Simulation summary

Within r²SCAN+SOC, a (101)-oriented Pt3Ga surface in I4/mcm (film thickness 4.5 Å) (remark: doubtful: the cells may differ in a second way, such as a distortion that only some of them made, so their differences needn't come from the stated change) is found to have a vacuum work function of 5.29 eV.
P at the Te position (P(Te)) in BeTe in F-43m (1 in every 27 substituted) was studied in DFT-r2SCAN, where its substitutional energy equals 1.15 eV.